First-principles data

Task: estimate the HSE06 result for interstitial Cr in 2H-MoTe2 in P63/mmc.
Answer: dNN(Cr–Te) at q = +2 2.73 Å, dNN(Cr–Mo) at q = 0 2.40 Å and dNN(Cr–Mo) at q = -1 2.40 Å